DFT results

* monoclinic Ba2GeTe5 (No. 8), neutral barium vacancy, 32-atom cell, from the pure elements: r²SCAN (remark: doubtful: it includes the strain energy of another functional's geometry) defect formation enthalpy ΔH_f 4.97 eV
* monoclinic Al5As4Sb (No. 8), neutral antimony vacancy, 50-atom cell, from the pure elements: PBEsol defect formation enthalpy ΔH_f 2.77 eV
* tetragonal Co4La2Ge3As (No. 99), neutral interstitial arsenic, 30-atom cell, from the pure elements: PBEsol defect formation enthalpy ΔH_f 2.55 eV
* orthorhombic Zn3HgTe4 (No. 25), neutral interstitial tellurium, 32-atom cell, from the pure elements: SOGGA (remark: doubtful: it includes the strain energy of another functional's geometry) defect formation enthalpy ΔH_f 1.78 eV